Calculated properties

| Compound | Case | Theory | Remark | ΔE_ads for the molecularly adsorbed state (negative = stable) [eV] |
|---|---|---|---|---|
| amorphous HfO2 with 6.7×10¹⁴ OH/cm² | tetrakis(dimethylamido)hafnium adsorbed on a full inhibitor layer of imidazole (bound by imidazole + OH* → C3H3N2* + H2O; 3.3 per nm²), less one molecule per cell,, 1.19 nm² cell | optB88-vdW//r2SCAN+rVV10 | not checked against measurements; a better pose may have been missed; one patch of a glass that a learned potential made | -1.53 |
| H/O/TiN(111) with a full O layer on the next-layer N sites and an H:O ratio of 1:3, H sitting on O | dimethylbis(methylcyclopentadienyl)hafnium adsorbed, 1.62 nm² cell | optB88-vdW//r2SCAN+rVV10 | not checked against measurements | -1.16 |
| bare (110) face of tungsten | tetrakis(dimethylamido)hafnium adsorbed on a full inhibitor layer of pinacolborane (bound by HBpin → BC6H12O2* + ½ H2; 2.7 per nm²), less one molecule per cell,, 1.48 nm² cell | optB88-vdW//r2SCAN+rVV10 | not checked against measurements | -1.37 |
| dried amorphous SiO2 with 1.4 × 10¹⁴ free OH/cm² and strained, exposed surface Si | bis(ethylcyclopentadienyl)ruthenium adsorbed on a full inhibitor layer of (dimethylamino)trimethylsilane (bound by SiMe3(NMe2) → SiC3H9* + C2H6N*; 0.7 per nm²), 1.45 nm² cell | ωB97M-V//r2SCAN+rVV10 | not checked against measurements; one patch of a glass that a learned potential made; the slab has a lower form | -1.14 |
| Ru(0001), with a quarter layer of O in hcp hollows (2×2) | (cyclopentadienyl)tris(dimethylamido)hafnium adsorbed, 1.01 nm² cell | rev-vdW-DF2//r2SCAN+rVV10 | not checked against measurements; crowded by its periodic images; the adsorbed molecule has a nearly broken bond | -2.00 |